Simulation summary

[HISS] Ti₃AlC (space group No. 221): density of states within about 0.4 eV of the Fermi level = 0.438 states/eV per atom